Calculated properties

extra H atom at an interstitial site near the amorphous Al₂O₃/amorphous InGa₃Zn₂O₈ interface, 4.1 Å into the amorphous Al2O3 from interface 2, bonded to 1 O at charge +1, bonded to 2 Al at charge -1
functional: TASK
remark: one site in one model; one charge is only metastable; its depth differs with its charge; the same calculation in HSE06 missed its lab check
(+1/-1) charge transition level above the VBM of amorphous InGa₃Zn₂O₈: 2.78 eV